Computed values

At the r2SCAN ΔSCF on r2SCAN+rVV10 geometries level, a surface Mo atom (bonded to 10 Mo, and to C and O of the adsorbate; 0.1 Å above the adsorbate-free surface's top heavy atom; one of 3 alike) beside the adsorbed product of the step Co(C5H5)(CO)* → Co(C5H5)* + CO* (earlier: CoCp(CO)2 dissociates at its bond to CO) on adsorbate-free Mo (110) facet (coverage = 0.89/nm2) (remark: its lab check passed, but had no case like this; the product may have lower forms) shows a core-level Mo 3d5/2 binding energy (from the Fermi level, calibrated to one measured line) of 227.81 eV, a core-level Mo 3d5/2 binding-energy shift (relative to the substrate's own line) of -0.09 eV, an initial-state part of the Mo 3d5/2 shift (relative to the substrate's own line) of 0.04 eV and a final-state (screening) part of the Mo 3d5/2 shift (relative to the substrate's own line) of -0.13 eV.